DFT results

We ran r²SCAN+rVV10 on the (111) surface of PbS (Pnma, #62) (remark: perhaps lowered by a distortion) and found that its surface energy per unit area is 0.35 J m⁻². When the (221) surface of K$_{3}$NaO (Pm-3m, #221) is calculated with r2SCAN, the surface energy per unit area is 0.02 J m⁻². When the (105) surface of CaPtSn2 (Immm) is calculated with r2SCAN, the surface energy per unit area is 0.69 J m⁻². When the (001) surface of MnP-type NiSi (Pnma, #62) (treated as non-magnetic) is calculated with PBEsol, the surface energy per unit area is 2.03 J m⁻². We ran r2SCAN on the (101) surface of Mg$_{23}$GeN$_{16}$ (P1, #1) and found that its surface energy per unit area is 1.32 J m⁻². We ran r2SCAN on the (111) surface of CuAl$_{3}$PN$_{5}$ (C222$_{1}$, #20) (remark: may be polar) and found that its surface energy per unit area is 2.46 J m⁻². We ran r²SCAN+rVV10 on the (-121) surface of KNa$_{7}$(C$_{2}$O$_{4}$)$_{4}$ (P1, #1) and found that its surface energy per unit area is 0.36 J m⁻². We ran r2SCAN on the (211) surface of TaRe$_{24}$Al$_{4}$ (I-43m, #217) and found that its surface energy per unit area is 3.27 J m⁻².